Computed values

AgTaO3 (space group P4/mbm), (100) surface, 11.0 Å film by DFT-HSE06 → theoretical smallest direct gap 4.089 eV